[r²SCAN+rVV10] In4ZrS8 [R3m], (11-20)-oriented surface: E_surf = 0.61 J/m²
[r2SCAN meta-GGA] GaAl3P4 [P3m1], (11-20)-oriented surface: E_surf = 0.91 J/m²
[r2SCAN meta-GGA] TaCu3Po3Se [R3m], (11-20)-oriented surface: E_surf = 0.49 J/m²
[r2SCAN meta-GGA] LiCaLaWO6 [P21], (010) surface: E_surf = 0.95 J/m²
[r2SCAN meta-GGA] Ba8Zn4TaW3O24 [Pm-3m], (100)-oriented surface: E_surf = 1.06 J/m²
[r²SCAN+U] Mg3Mn3V4O16 [R32], (01-12)-oriented surface: E_surf = 1.05 J/m²
[r2SCAN meta-GGA] Hf2NbSi2 [P4/mbm], (111) surface: E_surf = 2.38 J/m²
[r²SCAN+rVV10] Sm3Hf(HO2)(SeO4)4(OH)4·3H2O [P1], (001) surface: E_surf = 0.24 J/m²
[r2SCAN meta-GGA] Os4ZnAl6Si [P2], (001)-oriented surface (remark: may be polar): E_surf = 2.11 J/m²
[r²SCAN+rVV10] NaBi2 [P4/nmm], (001)-oriented surface: E_surf = 0.26 J/m²
[r²SCAN+rVV10] SnGe7 [P-43m], (210)-oriented surface: E_surf = 1.14 J/m²
[r²SCAN+rVV10] CsNdSe2 [R-3m], (0001)-oriented surface: E_surf = 0.50 J/m²
[r²SCAN+rVV10] CeThO4 [P-3m1], (0001)-oriented surface: E_surf = 0.57 J/m²
[r2SCAN meta-GGA] Lu2Hf3N6 [C2/m], (131) surface: E_surf = 1.32 J/m²
[r2SCAN meta-GGA] Cs2HfO3 [Cmce], (010)-oriented surface: E_surf = 0.16 J/m²
[r²SCAN+rVV10] NaTl5Sr9O12 [P31m], (11-23)-oriented surface: E_surf = 0.61 J/m²
[r2SCAN meta-GGA] beryllium monosulfide (BeS) [Cc], (021)-oriented surface: E_surf = 0.70 J/m²
[DFT (PBEsol)] MgHfN2 [R-3m], (10-14) surface: E_surf = 1.33 J/m²
[r2SCAN meta-GGA] Ti16Ru15Ag [Fm-3m], (331) surface: E_surf = 2.76 J/m²
[r2SCAN meta-GGA] MnCo2B [Pnma], (001) surface: E_surf = 2.75 J/m²
[r²SCAN+U+rVV10] TiVO4(OH) [P21/c], (110) surface: E_surf = 0.77 J/m²
[r2SCAN meta-GGA] LuAu7Sc6O14 [P63/m], (11-20)-oriented surface: E_surf = 0.98 J/m²
[r2SCAN meta-GGA] BaF2 [P-62m], (10-12) surface: E_surf = 0.59 J/m²; vs measured: BaF2 (Fm-3m): surface energy 0.28 J/m² (experimental)
[r2SCAN meta-GGA] BaSrTi2Si2O10 [Pc], (110)-oriented surface (remark: perhaps lowered by a distortion): E_surf = 0.83 J/m²
[r2SCAN meta-GGA] Sr4Ti3GeO12 [P4/mnc], (110)-oriented surface: E_surf = 1.26 J/m²
[r2SCAN meta-GGA] MgCd2BeS4 [Pc], (110)-oriented surface: E_surf = 0.47 J/m²
[r2SCAN meta-GGA] MgZrRh2 [P63/mmc], (21-30) surface: E_surf = 1.64 J/m²
[r2SCAN meta-GGA] Zn12AuHf11O36 [P1], (011)-oriented surface (remark: may be polar): E_surf = 1.35 J/m²
[r2SCAN meta-GGA] type-I clathrate germanium, (210)-oriented surface (remark: may be polar): E_surf = 0.95 J/m²; vs measured: Ge (Fd-3m): surface energy 1.06 J/m² ({111} implied)
[r2SCAN meta-GGA] TaPtSi [Pnma], (001)-oriented surface: E_surf = 2.30 J/m²
[r2SCAN meta-GGA] Zr5Ni6Sn5 [I-4m2], (105)-oriented surface, NSP calculation: E_surf = 1.82 J/m²
[r²SCAN+rVV10] Pd4PtIn2Al [Pbam], (110) surface: E_surf = 1.69 J/m²